[r2SCAN+rVV10] hexagonal AcNiSb in P63/mmc: DOS(E_F) (with SOC) = 0.34 per eV per atom
[r2SCAN] monoclinic Pd2Pt3Zn2 in C2/m: DOS(E_F) (with SOC) = 0.49 per eV per atom
[r2SCAN+U] tetragonal BiMn2O6Sr in I4mm: DOS(E_F) (with SOC) = 0.10 per eV per atom
[r2SCAN] rhombohedral Ga12Mg6Sn in R-3: DOS(E_F) (with SOC) = 0.37 per eV per atom
[r2SCAN] Mn2TiSb in Fm-3m: DOS(E_F) (with SOC) = 0.31 per eV per atom
[r2SCAN] Sc5HfPd6 in Immm: DOS(E_F) (with SOC) = 0.67 per eV per atom
[r2SCAN] Mg2HfNbN4 in P2/m: DOS(E_F) (with SOC) = 0.22 per eV per atom, cohesive energy per atom with spin-orbit coupling (SOC) = 5.79 eV per atom
[r2SCAN] Cu4AgAu in F-43m: DOS(E_F) (with SOC) = 0.30 per eV per atom
[r2SCAN] C15 Pt2Sr: DOS(E_F) (with SOC) = 0.69 per eV per atom
[r2SCAN] monoclinic Ba4Ga3Pt2 in C2/m: DOS(E_F) (with SOC) = 0.56 per eV per atom
[r2SCAN] Ca3Pd2Au in Cmmm: DOS(E_F) (with SOC) = 0.29 per eV per atom
[r2SCAN] orthorhombic Hg11K3 in Immm: DOS(E_F) (with SOC) = 0.33 per eV per atom
[r2SCAN] CuPtS2 in Pmna: DOS(E_F) (with SOC) = 0.31 per eV per atom, cohesive energy per atom with spin-orbit coupling (SOC) = 4.10 eV per atom
[r2SCAN] cubic InIr6La12 in Im-3: DOS(E_F) (with SOC) = 0.79 per eV per atom
[r2SCAN] Y2RhIrIn4 in Amm2: DOS(E_F) (with SOC) = 0.54 per eV per atom
[r2SCAN] tetragonal Mg4NiPt15 in P4/mmm: DOS(E_F) (with SOC) = 0.93 per eV per atom, cohesive energy per atom with spin-orbit coupling (SOC) = 4.92 eV per atom